1. orthorhombic Al1 As2 Ga2 Sb1 [Imm2], v_{Ga}⁰ defect (next to 4 As), 30 atoms per supercell: PBEsol (remark: doubtful: the moment doesn't fit the electron count, so bands are partly filled on this k-mesh) net spin moment of the cell 0.709 μB, largest spin moment on one atom 0.074 μB
2. trigonal ordered AlAs0.5P0.5 [P3m1], v_{Al}⁰ defect (next to 3 As and 1 P), 36 atoms per supercell: PBE (remark: doubtful) net spin moment of the cell 0.250 μB, largest spin moment on one atom 0.052 μB